Calculations on Na₄Pa₃TaN₈ (sodium protactinium tantalum nitride) (space group R3̄m) with r2SCAN shifted to the HSE06 gap yield a n(0) of 2.48, an ion-clamped dielectric constant of 6.13, an index of refraction at 589 nm of 2.62, a birefringence Δn at long wavelengths of 0.474, a birefringence at 589 nm of 0.558 and an Abbe number of 13.
Calculations on Tl₂ReI₄Cl₂ (space group C2/m) with r2SCAN+rVV10 shifted to the HSE06 gap yield a n(0) of 2.43, an ion-clamped dielectric constant of 5.90, an index of refraction at 589 nm of 2.75, a birefringence Δn at long wavelengths of 0.143, a birefringence at 589 nm of 0.317 and a direct optical absorption onset E_onset at 1 μm⁻¹ of 2.21 eV.
With r2SCAN+rVV10 shifted to the HSE06 gap, we obtain for Cs2NaTl3Br6 (space group C2/m) a n(0) of 1.90, an ion-clamped dielectric constant of 3.60, an index of refraction at 589 nm of 1.96, a birefringence Δn at long wavelengths of 0.017, a birefringence at 589 nm of 0.020 and an Abbe number of 21.
With r2SCAN+rVV10 shifted to the HSE06 gap, we obtain for Rb₂AgAlSb₂ (rubidium silver aluminum antimonide) (space group Ibam) a n(0) of 3.00, an ion-clamped dielectric constant of 9.00, an index of refraction at 589 nm of 3.66, a birefringence Δn at long wavelengths of 0.386, a birefringence at 589 nm of 0.597 and a direct optical absorption onset E_onset at 1 μm⁻¹ of 1.62 eV.